HISS gives C_i in gallium(III) arsenide (spin state with total moment 1 μB for defect charge +1 and 2 μB for defect charge 0, metastable form of the defect at charge +1) (remark: the spin is unsure) a ΔQ in the one-dimensional configuration coordinate diagram (+1/0) of 1.60 amu^½ Å and a ΔR_max between charge states +1 and 0 of 0.07 Å.
DLPNO-CCSD(T)/CBS//B3LYP-D4 plus ωB97M-V/SMD solvation predicts that the hydrolysis of the Si-Si bond in SiH2(SiH3)-SiH3 (a cluster model of silicon) in aqueous solution (direct pathway with no adduct intermediate, in pure water, 4 extra water molecules treated explicitly) (remark: this method missed its lab check; the change with temperature is unreliable) has a log10 of the Eyring rate constant per bond (s⁻¹) in pure water at 80 °C of -10.5 and a log10 of the Eyring rate constant per bond (s⁻¹) in pure water at 160 °C of -7.8.
r2SCAN gives interstitial hydrogen near the interface of SiO2 with Si0.5Ge0.5(001) pseudomorphically strained to Si (0.6 Å from interface 1 in a-SiO2, bonded to 1 Si for q = +1 and to 1 Si for q = -1) (remark: one site in one model; includes a wider rearrangement of the stack; its rebonding leaves an atom further out short of a bond; the same calculation in HSE06 missed its lab check) a Hubbard U of the defect level, U_eff, with q = 0 as the middle charge state of 0.38 eV.
dielectric-dependent r2SCAN hybrid on r2SCAN geometries predicts that cobalt interstitial at the 30° Shockley partial in germanium (Fd-3m) (Burgers vector 1/6⟨112⟩, line along ⟨110⟩, glide plane (111), core structure: glide set, with its core atoms paired along the line, one defect per 16.1 Å of line) (remark: the same calculation in r2SCAN missed its lab check in Si; an electronic state is unsure) has a dislocation binding energy of the defect with charge +1, positive if attractive of 0.40 eV.
r2SCAN with HSE06 band edges predicts that Sc_B in zinc-blende boron nitride (best-case growth conditions for incorporation, μ_Sc = -2.06 eV and μ_B = -0.33 eV with the elemental standard states as zero) (remark: not converged with the cell's size; not checked against measurements) has a formation energy in the 0 charge state with the Fermi level at the valence band maximum of 7.58 eV and a defect formation energy at mid-gap of 7.58 eV.
HSE06 gives H interstitial near the a-SiO2/β-Ga2O3(010) interface (amorphous SiO2 layer, 0.6 Å away from interface 2, bonded to 1 oxygen when the charge is +1 and to 1 gallium when it is -1) (remark: one site in one model) a net spin moment of the cell at charge -1 of 0.00 μ_B, a distance from the H atom to its nearest bonded neighbor, Ga, in the -1 charge state of 1.535 Å and an IAO partial charge on H (charge state -1) of -0.12 e.
LC-ωPBE-D3(BJ)/SMD//B3LYP-D4 predicts that aqueous HF etching of the Hf–O bond of Hf(OH)3-OY(OH)2(H2O) (cluster model of doped/mixed HfO2) (microsolvated by 3 extra waters, 1 mol/L etchant, metal binds the entering ligand first) (remark: this method missed its lab check; includes the metal's uptake of water; the metal may hold too few waters; forms with a further bridge, which can be much lower, were left out) has a free energy of the pre-reaction complex with respect to the isolated reactants at 25 °C of -123.3 kJ mol⁻¹, a Gibbs free energy of TS2 (Hf–O bond cleavage with H transfer) relative to the separated reactants at 25 °C of -102.0 kJ mol⁻¹ and a Gibbs free energy of the product complex relative to the separated reactants at 25 °C of -132.8 kJ mol⁻¹.
RPBE//rev-vdW-DF2 gives the step CH3CH2I* → CH3CHI* + H* on hfac-precovered Ru(0001) (1.3 hfac/nm²) (1.59 nm² cell, hfac: hexafluoroacetylacetonate) (remark: only an estimate, as no saddle converged; further bonds break past the saddle) an Ea from the adsorbed reactant of 1.01 eV and a reverse activation energy relative to the separately adsorbed products of 0.76 eV.
DD-r2SCAN predicts that La on Zr's site next to interstitial F in monoclinic ZrO2 (P21/c) (in its lowest form at each charge) (remark: not checked against measurements) has a lowest principal value of the force dipole tensor at defect charge q = -2, Fermi level at the top of the valence band (positive when it dilates the crystal) of 17.2 eV, an intermediate principal value of the elastic dipole tensor (positive = expansive) for charge state -2, Fermi level at the VBM of 20.3 eV and a most positive principal value of the elastic dipole tensor for charge state -2, Fermi level pinned at the VBM (positive for an expansive defect) of 28.2 eV.
LAK on r2SCAN geometries gives an O atom (bonded to 3 In and 1 Zn; 2.76 Å from the defect) at an O vacancy (charge +2; the missing O was bonded to 3 In; nearest metals In at 2.2 Å, In at 2.4 Å, In at 2.7 Å, Zn at 2.9 Å and In at 3.4 Å) in amorphous InZnO_x (In/Zn = 5/1) (remark: such values missed their lab check; a learned potential made the glass) a ¹⁷O NMR quadrupolar coupling parameter C_Q of 2.65 MHz.
PBEsol on HSE06 geometries predicts that La on Hf's site next to Zr on Hf's site in monoclinic HfO2 (P21/c) (charge +2, spin 3/2, about C1 symmetry, nucleus: O with 2 Hf at 2.05 to 2.11 Å, 1 O at 2.10 Å and 1 La at 2.34 Å, 6.03 Å from the atom with the most spin) has a ¹⁷O isotropic hyperfine coupling constant of -12.0 MHz, an electron–nuclear dipolar coupling constant T for ¹⁷O (A∥ = A_iso + 2T) of -22.5 MHz, a CQ(¹⁷O) of -6.35 MHz and a net spin within the atom's Voronoi cell of 0.419 electrons.
RPBE on r2SCAN geometries predicts that Mo on Si's site in NiSi2 (Fm-3m) (remark: not checked against measurements) has a solution energy of Mo relative to bulk Mo and bulk Si of 1.16 eV.
r2SCAN+rVV10 predicts that HfO2:(Ca,W) in the polar Pca2₁ phase, on 6.25% and 6.25% of cation sites respectively (unstressed, one Hf28Ca2W2O64 SQS, +P to −P along the lowest unconstrained path located, 32 f.u. switched) (remark: not checked against measurements) has a ferroelectric switching barrier of 36.5 meV per formula unit.
harmonic transition-state theory on rev-vdW-DF2 predicts that scission of surface-bound Co(CH2CHCH2)(CO)3 into surface-bound Co(CH2CHCH2)(CO)2 and CO on Co(0001) (remark: this method missed its lab check on barriers; it probably has a faster way to split; the saddle is mainly another motion than the bond's breaking) has a lg(k_rev/s⁻¹) at 300 °C, site-normalised, unit coverages of 5.8 and a log10 of the reactive uptake coefficient per gas-surface collision at T = 300 °C of 0.0.
HSE06-D3(BJ)//r2SCAN+rVV10 gives the reaction O-H* + La(iPrCp)3 → O-La(iPrCp)2* + iPrCpH (first ligand exchange) on α-cristobalite SiO2(101) with 4.9 single silanols per nm² (1.63 nm² cell) (remark: crowded by its periodic images) a computed thin-slab band gap including surface states at the transition state of 3.94 eV.
B3LYP-D4/C-PCM predicts that the aqueous cleavage of the Si-H bond of Si(GeH3)3-H (a cluster model of SiGe) by OH⁻ with N(CH3)4⁺ (3 further explicit waters, etchant at 1 mol/L, its parts already together, associative path) (remark: this method missed its lab check) has a rise in G at 25 °C evaluated between the same two points as the ωB97M-V barrier of 91.4 kJ mol⁻¹.
RPBE predicts that NiAl (CsCl structure) Σ3 (111)[1-10] STGB containing Ag substituted for Ni (GB solute coverage = 1.76 atoms nm⁻²) (remark: not checked against measurements) has a most-stable-site segregation energy, bulk NiAl same-site reference, negative when bound of -0.27 eV.
harmonic transition-state theory on r2SCAN+rVV10//rev-vdW-DF2 gives cyclo[CCH2CH2CHCHCH2CHCH]_ad + O_ad → cyclo[CCH2CH2CHCCH2CHCH]_ad + OH_ad on the (100) surface of Rh (remark: the same calculation in rev-vdW-DF2 missed its lab check on barriers) a common logarithm of the rate constant of the forward reaction in s⁻¹ per site, at 200 °C and unit coverages of 0.7, a common logarithm of the rate constant of the forward reaction in s⁻¹ per site, at 300 °C and unit coverages of 2.9, a common logarithm of the rate constant of the forward reaction in s⁻¹ per site, at 400 °C and unit coverages of 4.4 and a lg(k_rev/s⁻¹) at 300 °C, site-normalised, unit coverages of 0.7.
ωB97X-D3(BJ) gives MoOF4 + SiH2Cl2 → MoO(SiHCl2)F3 + HF (silylation, gas phase) a Mo–F bond distance (reacting bond, first reactant) of 1.84 Å, a BO_Mayer(Mo–F) of the reacting bond in reactant 1 of 0.90, an atomic charge of Mo in the first reactant from Hirshfeld population analysis of 1.13 e, a reacting H-Si bond distance in reactant 2 of 1.47 Å and a MBO(H–Si) for the reacting bond in the second reactant of 0.94.
RPBE gives Ge diffusion along the coincidence interface of Rh(111) with Al-terminated α-Al2O3(0001) (matched at 3:1 surface cells, rotated by 30°, Al2O3 strained by -2.2% and -2.2%) (remark: the same calculation in r2SCAN missed its lab check; an idealized interface; the cell's two interfaces act on each other across the thin layer) a substitutional germanium energy relative to the most stable germanium state there of 0.00 eV and a substitutional germanium–rhodium vacancy pair energy relative to the most stable germanium state there of 0.63 eV.
B3LYP-D4/C-PCM predicts that the first transition state for cleavage of the Si–O bond in the SiO2 cluster model Si(OH)3-OSiH3 by HF2⁻ in aqueous solution (6 further explicit waters, etchant at 1 mol/L, associative path; at this point: Si-F forms) has a Si(central)–O(leaving) bond length of 1.671 Å, an imaginary-mode frequency νi (magnitude) of 158 cm-1, a Si-F distance (forming bond) of 2.205 Å and a bond angle between the attacking and departing groups of 175 °.
rev-vdW-DF2 with HSE06 band edges gives Re on In's site in InAl3As4 (P-43m) (an ordered alloy, with the pure elements as reservoirs) (remark: not checked against measurements) a defect formation energy at mid-gap of 3.37 eV and a favored charge state for the Fermi level at the gap center of 0.00 e.
ωB97M-V//ωB97X-D3(BJ) gives the reactant complex of the gas-phase ligand exchange MoHCp(CO)3 + Al(CH3)3 → Mo(CH3)Cp(CO)3 + AlH(CH3)2 (spin-zero state) (remark: not checked against measurements) a H − H(separated reactants) at 298 K of -38.8 kJ mol⁻¹.
binary-encounter-Bethe (BEB) theory on G0W0 levels//ωB97X-D3(BJ) predicts that gaseous CH (name: methylidyne) (remark: not checked against measurements) has a rate coefficient for ionization by electron impact (Maxwell–Boltzmann distribution, k_BT_e = 2 eV) of 6.2e-17 m³/s, a rate coefficient for ionization by electron impact (Maxwell–Boltzmann distribution, k_BT_e = 3 eV) of 5.5e-16 m³/s, a rate coefficient for ionization by electron impact (Maxwell–Boltzmann distribution, k_BT_e = 5 eV) of 3.7e-15 m³/s and a rate coefficient for ionization by electron impact (Maxwell–Boltzmann distribution, k_BT_e = 10 eV) of 1.9e-14 m³/s.